Computed values

We ran PBE on Ta2O5 (#55) and found that its D_calc is 5.841 g/cm3, its mean nearest-neighbor separation is 1.873 Å, its a-axis length is 5.781 Å, its lattice constant b is 12.02 Å, its c is 3.616 Å and its shortest distance between tantalum and a neighbouring atom is 1.827 Å. Experimentally, Ta2O5 (rhombic) has a density of 8.2 g/cm³.

When Hg2SSe (#8) is calculated with r2SCAN, the D_calc is 7.618 g/cm3, the mean nearest-neighbor separation is 2.603 Å, the a-axis length is 15.85 Å, the lattice constant b is 4.288 Å, the c is 10.22 Å and the angle between the a and c axes of the conventional cell is 105.5 degrees.

When AuGaS2 (#187) is calculated with PBE+D3(BJ), the D_calc is 5.992 g/cm3, the mean nearest-neighbor separation is 2.384 Å, the a-axis length is 4.061 Å, the c is 19.26 Å and the average distance from the S site to its first coordination shell is 2.481 Å.

When MgSiN2 (#156) is calculated with PBE, the D_calc is 3.011 g/cm3, the mean nearest-neighbor separation is 1.793 Å, the a-axis length is 3.108 Å, the c is 5.299 Å and the average distance from the Si site to its first coordination shell is 1.646 Å. Measurements on MgSiN2 (Pna21) find a density of 3140 kg/m³ (ceramic, 300 K).

When SrCaHf2O6 (Fm-3m) is calculated with PBEsol, the D_calc is 7.122 g/cm3, the mean nearest-neighbor separation is 2.207 Å, the a-axis length is 8.151 Å and the mean distance between the hafnium site and the 6 closest atoms is 2.038 Å.

When Mg2SSe (Cm) is calculated with PBEsol, the D_calc is 2.732 g/cm3, the mean nearest-neighbor separation is 2.480 Å, the a-axis length is 15.00 Å, the lattice constant b is 4.124 Å, the c is 7.134 Å and the angle between the a and c axes of the conventional cell is 118.4 degrees.

When Ni4MgGe (#187) is calculated with PBEsol, the D_calc is 7.823 g/cm3, the mean nearest-neighbor separation is 2.375 Å, the a-axis length is 4.046 Å, the c is 4.968 Å and the mean distance between the magnesium site and the 11 closest atoms is 2.535 Å.

We ran PBEsol on LiDyPd4 (#216) (-0.75% biaxial strain in the (001) plane) and found that its D_calc is 9.671 g/cm3, its mean nearest-neighbor separation is 2.756 Å, its shortest bond length from Pd to its first coordination sphere is 2.601 Å, its longest Pd–X distance (X = first-shell neighbor) is 2.635 Å and its strain perpendicular to the (001) plane is 0.779 %.

When Sc2Bi2AsCl (#156) is calculated with PBE+D3(BJ), the D_calc is 6.826 g/cm3, the mean nearest-neighbor separation is 2.889 Å, the a-axis length is 3.614 Å, the c is 26.60 Å and the average distance from the Sc site to its first coordination shell is 3.041 Å.

We ran PBE+D3(BJ) on MoN (#216) and found that its D_calc is 7.428 g/cm3, its mean nearest-neighbor separation is 1.999 Å, its a-axis length is 4.616 Å and its shortest distance between molybdenum and a neighbouring atom is 1.999 Å. As measured, MoN (hexagonal) has a density of 9.2 g/cm³ (298 K).

When CuIn2O4 (#227) is calculated with PBE, the D_calc is 6.420 g/cm3, the mean nearest-neighbor separation is 2.095 Å, the a-axis length is 9.041 Å and the mean distance between the copper site and the 4 closest atoms is 2.050 Å.

We ran PBEsol on Pb2SnTiO6 (#123) and found that its D_calc is 8.786 g/cm3, its mean nearest-neighbor separation is 2.130 Å, its a-axis length is 4.009 Å, its c is 7.962 Å and its mean distance between the tin site and the 6 closest atoms is 2.025 Å.

When ZnGeN2 (#160) is calculated with PBEsol, the D_calc is 5.980 g/cm3, the mean nearest-neighbor separation is 1.873 Å, the a-axis length is 3.183 Å, the c is 15.76 Å and the mean distance between the zinc site and the 4 closest atoms is 1.989 Å.

When CoCuAl (#107) is calculated with PBEsol, the D_calc is 7.174 g/cm3, the mean nearest-neighbor separation is 2.430 Å, the a-axis length is 2.837 Å, the c is 8.595 Å and the mean distance between the cobalt site and the 14 closest atoms is 2.621 Å.

When ReSSe (#160) is calculated with PBE+D3(BJ), the D_calc is 9.132 g/cm3, the mean nearest-neighbor separation is 2.436 Å, the a-axis length is 3.126 Å, the c is 19.16 Å and the mean distance between the rhenium site and the 6 closest atoms is 2.472 Å.

We ran PBEsol on ZnS (#194) and found that its D_calc is 5.046 g/cm3, its mean nearest-neighbor separation is 2.521 Å, its a-axis length is 3.567 Å, its c is 5.818 Å and its shortest distance between zinc and a neighbouring atom is 2.521 Å. In experiments on ZnS (phase not stated), the density is 4.04 g/cm³.

We ran PBEsol on ScAlP2 (#156) and found that its D_calc is 2.428 g/cm3, its mean nearest-neighbor separation is 2.411 Å, its a-axis length is 4.000 Å, its c is 6.606 Å and its mean distance between the scandium site and the 4 closest atoms is 2.514 Å.

We ran PBE on Na6SiTe (#187) and found that its D_calc is 2.081 g/cm3, its mean nearest-neighbor separation is 2.953 Å, its a-axis length is 5.312 Å, its c is 9.588 Å and its mean distance between the silicon site and the 2 closest atoms is 2.886 Å.

We ran PBE on HfW (#65) and found that its D_calc is 16.28 g/cm3, its mean nearest-neighbor separation is 2.870 Å, its a-axis length is 3.330 Å, its lattice constant b is 4.746 Å, its c is 4.675 Å and its mean distance between the hafnium site and the 8 closest atoms is 2.885 Å.

When CuSe (#129) is calculated with PBE+D3(BJ), the D_calc is 6.637 g/cm3, the mean nearest-neighbor separation is 2.423 Å, the a-axis length is 3.698 Å, the c is 5.214 Å and the shortest distance between copper and a neighbouring atom is 2.423 Å. Experiment gives CuSe (klockmannite, P63/mmc) a density of 6.122 g/cm³ (298 K, X-ray density).

When Ga3Li (#221) is calculated with PBE, the D_calc is 5.291 g/cm3, the mean nearest-neighbor separation is 2.884 Å, the a-axis length is 4.078 Å and the mean distance between the lithium site and the 12 closest atoms is 2.884 Å.

When pyrite-type PdSb2 is calculated with LDA, the D_calc is 8.802 g/cm3, the mean nearest-neighbor separation is 2.655 Å, the a-axis length is 6.416 Å and the mean distance between the palladium site and the 6 closest atoms is 2.655 Å. In experiments on it, the density is 8.625 g/cm³ (pyrite, 298 K) and a = 6.439 Å (pyrite).

We ran PBEsol on CoGe (Pnma) and found that its D_calc is 8.642 g/cm3, its mean nearest-neighbor separation is 2.313 Å, its a-axis length is 5.362 Å, its lattice constant b is 3.124 Å, its c is 6.037 Å and its mean distance between the cobalt site and the 10 closest atoms is 2.548 Å. In experiments on CoGe (Ni3Sn4 type, C2/m), the density is 8.24 g/cm³ (pycnometric).

When Mg3ZnS4 (#221) (-2.25% biaxial strain in the (001) plane) is calculated with PBEsol, the D_calc is 3.366 g/cm3, the mean nearest-neighbor separation is 2.512 Å, the shortest bond length from Mg to its first coordination sphere is 2.512 Å, the longest Mg–X distance (X = first-shell neighbor) is 2.605 Å and the strain perpendicular to the (001) plane is 1.394 %.

We ran PBEsol on Ni and found that its D_calc is 9.390 g/cm3, its mean nearest-neighbor separation is 2.448 Å, its a-axis length is 3.463 Å and its mean distance between the nickel site and the 12 closest atoms is 2.448 Å. When it is measured, the density is 8.91 g/cm³ (fc cubic, 293 K) and a = 3.524 Å (fcc).

When SrNi2Ge2 (I4/mmm) is calculated with PBEsol, the D_calc is 6.705 g/cm3, the mean nearest-neighbor separation is 2.530 Å, the a-axis length is 4.132 Å, the c is 10.16 Å and the mean distance between the strontium site and the 16 closest atoms is 3.261 Å. In the lab, it shows a = 4.178, c = 10.252 Å (ThCr2Si2 type, polycrystal, powder X-ray diffraction).

When bcc K is calculated with PBE, the D_calc is 0.889 g/cm3, the mean nearest-neighbor separation is 4.562 Å, the a-axis length is 5.267 Å and the mean distance between the potassium site and the 8 closest atoms is 4.562 Å. Experiment gives it a density of 860 kg/m³ (at STP) and a = 5.33 Å (bcc, 300 K).

We ran PBE on L12 Fe3Ni (Pm-3m) and found that its D_calc is 8.099 g/cm3, its mean nearest-neighbor separation is 2.541 Å, its a-axis length is 3.593 Å and its mean distance between the nickel site and the 12 closest atoms is 2.541 Å.

We ran LDA on AgAu5Sn2 (#6) and found that its D_calc is 15.26 g/cm3, its mean nearest-neighbor separation is 2.859 Å and its mean distance between the gold site and the 12 closest atoms is 2.950 Å.

When TiP (Fm-3m) (started as C2/m) is calculated with PBEsol, the D_calc is 4.361 g/cm3, the mean nearest-neighbor separation is 2.467 Å, the a-axis length is 4.933 Å and the shortest distance between titanium and a neighbouring atom is 2.467 Å. When TiP (P63/mmc) is measured, the density is 4.27 g/cm³ (X-ray).

When Li2ZnTiH8 (#2) (at 5 GPa) is calculated with PBEsol, the D_calc is 2.719 g/cm3, the mean nearest-neighbor separation is 1.758 Å, the shortest bond length from Li to its first coordination sphere is 1.795 Å, the longest Li–X distance (X = first-shell neighbor) is 2.111 Å and the volumetric change is -15.91 %.

We ran PBE on CdC6 (P6/mmm) (at 6 GPa) and found that its D_calc is 3.334 g/cm3, its mean nearest-neighbor separation is 1.677 Å, its shortest bond length from C to its first coordination sphere is 1.411 Å, its longest C–X distance (X = first-shell neighbor) is 1.414 Å and its volumetric change is -30.44 %.